pristine cobalt (0001) substrate, surface Co atom (bonded to 9 Co, and to Cl and W of the adsorbate; level with the adsorbate-free surface's top heavy atom; one of 3 alike) beside the adsorbed product of the step WCl5 → WCl4* + Cl*, coverage = 1.19/nm2
functional: RPBE ΔSCF on r2SCAN+rVV10 geometries
remark: its lab check passed, but had no case like this; the program warned about the relaxation's electronic state; its calibration, in a metal, may not carry over; the product may have lower forms; about the mean of a spin-split line
binding energy of the Co 2p3/2 photoemission line (zero at the Fermi level, calibrated using one measured line): 778.18 eV